First-principles data

Within optB88-vdW//r2SCAN+rVV10, (cyclopentadienyl)tris(dimethylamido)hafnium adsorbed on a full inhibitor layer of butyl(dimethylamino)dimethylsilane (bound by SiMe2(nBu)(NMe2) → SiC8H20N* + ½ H2; 1.9 per nm²), less one molecule per cell, on bare Ru(0001) surface (1.57 nm² periodic slab model) (remark: not checked against measurements) is found to have a molecular adsorption energy, E(surface + molecule) − E(surface) − E(molecule) of -1.74 eV.
Within rev-vdW-DF2//r2SCAN+rVV10, dicarbonyl(methylcyclopentadienyl)(nitrosyl)molybdenum adsorbed on a full inhibitor layer of aniline (bound by aniline → C6H6N* + ½ H2; 4.5 per nm²), less one molecule per cell, on bare TiN(100) (1.78 nm² cell) (remark: not checked against measurements; its electronic state is in doubt) is found to have a molecular adsorption energy, E(surface + molecule) − E(surface) − E(molecule) of -0.66 eV.
Within rev-vdW-DF2//r2SCAN+rVV10, MoCl5 adsorbed on a full inhibitor layer of (3-aminopropyl)triethoxysilane (bound by APTES → SiC7H18NO2* + C2H5O*; 1.3 per nm²) on bare W(110) surface (1.48 nm² periodic slab model) (remark: not checked against measurements; the adsorbed precursor is ionized, so this holds only at about one per cell; the reference layer relaxed to a lower form) is found to have a molecular adsorption energy, E(surface + molecule) − E(surface) − E(molecule) of -2.22 eV.
Within r2SCAN+rVV10, trimethylindium adsorbed on a full inhibitor layer of aniline (bound by aniline + OH* → C6H6N* + H2O; 4.2 per nm²), less one molecule per cell, on a-HfO2 with an OH site density of 6.7 sites/nm² (1.19 nm² periodic slab model) (remark: not checked against measurements; one patch of a glass that a learned potential made) is found to have a molecular adsorption energy, E(surface + molecule) − E(surface) − E(molecule) of -0.81 eV.
Tricarbonyl(trimethylenemethane)ruthenium adsorbed on a full inhibitor layer of (dimethylamino)dimethyl(3,3,3-trifluoropropyl)silane (bound by SiMe2(C2H4CF3)(NMe2) + H* → SiC5H10F3* + C2H7N; 2.1 per nm²), less one molecule per cell, on a-SiO2 with an OH site density of 4.1 sites/nm² (1.45 nm² periodic slab model) was studied in ωB97M-V//r2SCAN+rVV10 (remark: not checked against measurements; one patch of a glass that a learned potential made; the slab has a lower form), where its molecular adsorption energy, E(surface + molecule) − E(surface) − E(molecule) equals -0.75 eV.